Within r²SCAN ΔSCF on r²SCAN+rVV10 geometries, an Al atom (in C3H8AlO2; bonded to 2 O, and to 3 O of the surface) of the adsorbed product of the step O-AlMe(OiPr)* + H2O → O-Al(OH)(OiPr)* + CH4 (earlier: AlMe2(OiPr) monomer binds at O-H and loses Me as CH4) on hydroxylated α-Al2O3(0001) (15.3 bridging OH/nm²) (coverage 0.73 per nm²) (remark: not checked against measurements; the product may have lower forms) is found to have a ΔE_b(Al 2p3/2) relative to the Al site with bonds to O and 2 C in an isolated Me2Al(OiPr) molecule of -1.69 eV, an initial-state part of the Al 2p3/2 shift (relative to Al bonded to O and 2 C in gaseous AlMe2(OiPr)) of -0.94 eV and a final-state (screening) part of the Al 2p3/2 shift (relative to Al bonded to O and 2 C in gaseous AlMe2(OiPr)) of -0.75 eV.